At the LDA level, Ni substituting for B (4-fold site) in MgB4 (Pnma) (1 in 32) shows a computed electronic gap between occupied and empty levels of 0.000 eV.
According to PBEsol, a film, in (10-10) orientation, of YAgSn (about 8 Å thick) has an E_vac − EF of 4.57 eV.
According to r2SCAN+SOC, a neutral vacant germanium site in orthorhombic Cu2HgGeSe2Te2 (Fmm2) (32-atom cell, from the pure elements) (remark: doubtful: it includes the strain energy of another functional's geometry) has an energy of formation of 1.64 eV.
According to DD-RSH-CAM, substitutional iron on the lithium site in ilmenite-type LN (1 in 8) has a net spin magnetisation per cell of 3 μB and a highest spin moment of any atom of 3.717 μB.
At the mTASK level, substitutional copper on the zinc site in lithium niobate-type zinc metagermanate (1 in 8) shows a net spin magnetisation per cell of 1 μB and a highest spin moment of any atom of 0.699 μB.
At the HSE06 level, the (100) facet of tetragonal BaAg3In (I4mm) (5.0 Å film) shows an E_vac − EF of 3.17 eV.
At the PBEsol level, Fe substituting for Ni (next to 3 B and 10 Ni) in Ni3B (P1) (1 in 24) shows a cell length a of 4.137 Å, a cell parameter along the b axis of 6.254 Å, a c lattice constant of 6.262 Å, a mean distance between the dopant and its 13 nearest neighbours of 2.403 Å and a relative variation of the volume per atom of 0.258 %.
According to HSE06, the (010) facet of monoclinic Rb2Cu2ZrS4 (C2/m) (3.8 Å film) has a computed minimum direct band gap of 3.048 eV.
At the DD-r2SCANH level, Si substituting for S in PtS (P42/m) (6.25% Si) shows a computed largest gap near EF of 0.567 eV and a computed electronic gap between occupied and empty levels of 0.567 eV. Experimentally, undoped PtS (P42/mmc) has an optical gap of 0.8 eV (300 K, direct).
At the SG4 level, substitutional tin on the vanadium site in hexagonal V2NAs (P63/mmc) (1 in 16) shows a density of states within about 0.4 eV of the Fermi energy of 0.752 states/eV per atom.
At the r2SCAN50 level, a neutral vacant gallium site (site 2 of 3) in rhombohedral InGa3Al3N7 (R3m) (42-atom cell) (remark: doubtful) shows a computed largest gap near EF of 2.585 eV.
According to LDA, a free-standing 2D crystal of monoclinic ordered W0.6Mo0.4S1.4Se0.6 (Cm) (2 layers) (remark: doubtful) has an electron affinity (EA) of 3.99 eV.